Computed values

formula; symmetry; system; method; remark; result
ZrNbNi2Ge4; P4mm; neutral Ge vacancy (site 1 of 3), 32-atom cell; PBEsol; -; "DOS within ~0.4 eV of EF 0.662 states/eV per atom; net magnetic moment of the simulation cell (spin only) 0.000 μB; largest on-site spin moment 0.000 μB"
(001) VB3 surface; C2/m; 16.5 Å thick layer; BLYP; doubtful: it includes the strain energy of another functional's geometry; E_surf 2.67 J m-2
(100) Y6CSe3S2 surface; C2/m; 9.5 Å thick layer; PBEsol; -; DOS within ~0.2 eV of EF 0.497 states/eV per atom
YRu2Ga2B; P4/mmm; Au-for-Ru substitution, 1-in-8 replacement; r2SCAN; -; DOS within ~0.4 eV of EF 0.368 states/eV per atom
Ga5Al2Sb7; Cm; In-for-Ga substitution (site 5 of 5), 1-in-15 replacement; HISS+SOC; -; "calculated maximum gap around the Fermi energy 1.006 eV; calculated energy gap between occupied and unoccupied states 1.006 eV"
L12 Pt3Sn; Pm-3m; Cu substituting for Sn, 12.5% Cu; LDA; -; DOS within ~0.4 eV of EF 0.517 states/eV per atom
(11-20) NiAgAl3 surface; R3m; 8.5 Å thick layer; HSE06; -; electron work function 4.10 eV
In3Ga2PAs4; Cm; neutral Ga on the As site (site 2 of 4), periodic cell with 30 atoms; PBEsol; -; calculated energy gap between occupied and unoccupied states 0.000 eV